Simulation summary

compound; method; remark; static relative permittivity εr
glassy 53Al2O3–17.9Y2O3–29.1HfO2 (mol%); DFT-r2SCAN; a learned potential made the glass; 11.935
glassy 64.5SiO2–26.2GeO2–9.3Al2O3 (mol%); DFT-r2SCAN; a learned potential made the glass; 4.654